Simulation summary

compound; space group; method; remark; ΔH_mix relative to Ge4SSe3 (Pm) and Ge4STe3 (Pm) [meV per atom]
Ge4STe2Se; Pm; PET-OMat-S (machine-learned potential); doubtful: it includes the strain energy of another functional's geometry; 19.37